formula & symmetry & system & method & remark & result \\
\hline
La$_2$PdAl$_6$ & - & (10$\bar{1}$0)-oriented slab, about 10 Å thick (on the ordered crystal's own axes), with Zn for the outermost Al & MS0 & - & density of states N(E) averaged over approximately E$_F$ ± 0.2 eV 0.522 states/eV per atom \\
CdZn4S4Se & I-4m2 & (100) surface, 5.8 Å film & DFT-PBEsol & - & calculated smallest valence-to-conduction band gap at the same k-point 1.917 eV \\
Al3PAsSb & P3m1 & neutral As vacancy (site 2 of 2), 48-atom cell, from the pure elements & PBEsol+D3(BJ) & doubtful: it includes the strain energy of another functional's geometry & defect formation energy 3.53 eV \\
Ti$_4$SiBi$_2$ & - & (101)-oriented slab, about 9 Å thick (on the ordered crystal's own axes), with Hf for the outermost Ti & HSEsol & - & calculated bandgap energy 0.00 eV \\
CuGa$_5$ & I4/mcm & neutral copper self-interstitial, 24-atom cell & LAK & - & density of states N(E) averaged over approximately E$_F$ ± 0.4 eV 0.304 states/eV per atom \\
La$_3$Au$_2$Si$_4$ & C2/m & - & BEEF-vdW & - & density of states N(E) averaged over approximately E$_F$ ± 0.2 eV 0.523 states/eV per atom \\
Mg$_2$In$_3$MnS$_8$ & R$\bar{3}$m & - & DFT-r2SCAN & - & a 7.586 Å; c-axis length 18.34 Å \\
TiMo$_3$Se$_5$Te$_3$ & P1 & neutral selenium self-interstitial, 24-atom cell, from the pure elements & rVV10 & - & defect formation energy 1.82 eV \\